First-principles data

With r2SCAN+D3(BJ), we obtain for ZrNAt (Pmmn) a calculated Eg of 1.11 eV.
Calculations on Ag3W5 (C2/m) with DFT (r2SCAN) yield a mass density of 15.78 g cm⁻³, a mean nearest-neighbour (NN) spacing of 2.637 angstrom, a lattice constant a of 9.860 angstrom, a lattice parameter b of 4.534 angstrom, a c-axis length of 6.295 angstrom and an angle between the a and c axes of the conventional cell of 111.6 deg.